DFT results

Calculations on a neutral Mo interstitial in W3MoS2Se6 (P-6m2) (36-atom cell, from the pure elements) with r2SCAN+rVV10 yield an E_f of 3.03 eV.
Calculations on a neutral Te-on-Pb antisite in Pb2CdSe2Te (P-3m1) (24-atom cell, from the pure elements) with PBEsol yield an E_f of 1.45 eV.
With WC, we obtain for Vac_Hf[0] in C₅Hf₂Nb₂V (R3̄m) (40-atom supercell, referenced to the pure elements) (remark: doubtful: it includes the strain energy of another functional's geometry) an E_f of 8.05 eV.
Calculations on V_Pt[0] (next to 10 Pt and 2 Te) in Pt₈Te (I4/mmm) (supercell of 27 atoms, under platinum-rich conditions) with PBEsol yield an E_f of 0.28 eV.